Nb at the W position in Ta$_{3}$W$_{2}$ (space group #139) (substitution level 1/10) was studied in HSE12s, where its near-Fermi-level density of states (DOS, window half-width ≈ 0.4 eV) equals 0.828 states/eV per atom.

Within GGA-PBEsol, Fe at the Co position (13-fold site) in Ti$_{3}$Co$_{2}$ (space group #123) (substitution level 1/16) is found to have a near-Fermi-level density of states (DOS, window half-width ≈ 0.4 eV) of 1.089 states/eV per atom, a degree of spin polarisation around E$_{F}$ of 10.33 % and a highest spin magnetic moment among all atomic sites of 0.866 Bohr magnetons.

Within r²SCAN, the neutral Y vacancy in Y$_{2}$Pt$_{4}$Al$_{3}$Ge (space group #115) (30-atom host supercell) is found to have a near-Fermi-level density of states (DOS, window half-width ≈ 0.4 eV) of 0.440 states/eV per atom.

Hf at the Mo position (site 1 of 5) in TaWMo$_{5}$ (space group #107) (substitution level 1/25) was studied in r2SCAN+D3(BJ), where its near-Fermi-level density of states (DOS, window half-width ≈ 0.4 eV) equals 0.474 states/eV per atom.

Within r²SCAN, MgSc$_{4}$Cu$_{5}$ (space group #123) is found to have a near-Fermi-level density of states (DOS, window half-width ≈ 0.4 eV) of 0.649 states/eV per atom.

Within r²SCAN, P at the S position in TiPtSTe$_{3}$ (space group #156) (substitution level 1/4) is found to have a near-Fermi-level density of states (DOS, window half-width ≈ 0.4 eV) of 0.364 states/eV per atom, a total magnetization of the cell of 0.000 Bohr magnetons and a highest spin magnetic moment among all atomic sites of 0.000 Bohr magnetons.

The neutral Ge vacancy (site 1 of 6) in Ge$_{6}$SiC (space group #1) (32-atom host supercell) was studied in BEEF-vdW, where its near-Fermi-level density of states (DOS, window half-width ≈ 0.4 eV) equals 0.211 states/eV per atom.

Within optB88-vdW, neutral interstitial Te in AgAl$_{2}$Te$_{4}$ (space group #111) (28-atom host supercell) is found to have a near-Fermi-level density of states (DOS, window half-width ≈ 0.4 eV) of 0.323 states/eV per atom.

Within r2SCAN+SOC, a neutral H interstitial in Ba7BiSb2O2 (space group I4/mmm) (24-atom cell) is found to have a near-Fermi-level density of states (DOS, window half-width ≈ 0.4 eV) of 0.316 states/eV per atom.

Within rev-vdW-DF2, the neutral Ga vacancy in Ir$_{2}$Ga (space group #10) (24-atom host supercell) is found to have a near-Fermi-level density of states (DOS, window half-width ≈ 0.4 eV) of 0.738 states/eV per atom.

P at the Te position (site 1 of 2) in Y$_{8}$GaTe$_{4}$S$_{3}$ (space group #166) (substitution level 1/8) was studied in LDA, where its near-Fermi-level density of states (DOS, window half-width ≈ 0.4 eV) equals 0.394 states/eV per atom.

Zn at the Ni position in C15 ScNi$_{2}$ (x_Zn = 3.12%) was studied in GGA-PBEsol, where its near-Fermi-level density of states (DOS, window half-width ≈ 0.4 eV) equals 0.775 states/eV per atom.